Calculated properties

According to r²SCAN, the (0 1 1) face of Mg$_{11}$V$_{10}$O$_{21}$ (space group Cm, no. 8) (remark: may be polar) has an E$_{surf}$ of 1.90 J/m².

At the r²SCAN level, the (10-11) surface of SrLa6ThZr6N14 (space group R-3) shows an E$_{surf}$ of 1.09 J/m².

At the r2SCAN+rVV10 level, the (2-1-12) surface of Ba3Pb6Te2Se7 (space group P-31m) shows an E$_{surf}$ of 0.34 J/m².

At the r²SCAN level, the (1 0 9) face of Ni$_4$Be$_2$Zn$_2$Si (space group I4mm, no. 107) shows an E$_{surf}$ of 1.72 J/m².

At the r²SCAN level, the (112) surface of TiV2Tc2 (space group P4/mmm) shows an E$_{surf}$ of 3.08 J/m².

According to r²SCAN, the (0 1 0) face of PdB (space group Cmcm, no. 63) has an E$_{surf}$ of 1.59 J/m².

According to r²SCAN, the (3 1 1) face of SnNb$_2$O$_7$ (space group C2/c, no. 15) has an E$_{surf}$ of 1.12 J/m².

According to r²SCAN, the (1 1 1) face of V$_3$WNi$_2$N (space group Fd$\bar{3}$m, no. 227) (spin-unpolarized) has an E$_{surf}$ of 2.75 J/m².

At the r²SCAN level, the (0 0 1) face of Pt$_2$Zn (space group P2/m, no. 10) shows an E$_{surf}$ of 1.25 J/m².

At the r²SCAN level, the (10$\bar{1}$7) face of Ca$_2$PI (space group R$\bar{3}$m, no. 166) shows an E$_{surf}$ of 0.45 J/m².

According to r²SCAN, the (1 1 2) face of Ti$_2$Fe$_4$AlSb (space group P4/mmm, no. 123) (spin-unpolarized) has an E$_{surf}$ of 2.61 J/m².

At the r2SCAN+rVV10 level, the (0001) surface of IrSiSe3 (space group R-3) shows an E$_{surf}$ of 0.18 J/m².

At the r²SCAN level, the (0001) surface of Ta4Si3N8 (space group P63/mmc) (remark: may be polar) shows an E$_{surf}$ of 2.66 J/m².

At the r²SCAN level, the (0 0 1) face of Zr$_4$Pt$_{13}$Au$_3$ (space group Pmm2, no. 25) shows an E$_{surf}$ of 1.23 J/m².

According to r²SCAN, the (1 1 1) face of BeCoAlO$_4$ (space group Pnma, no. 62) (spin-unpolarized) has an E$_{surf}$ of 2.10 J/m².

At the r²SCAN level, the (120) surface of TiO2-II (space group Pbcn) shows an E$_{surf}$ of 1.17 J/m². Measurements on TiO2 (rutile, P42/mnm) find a mean surface energy of 2.2 J/m² (anhydrous surface).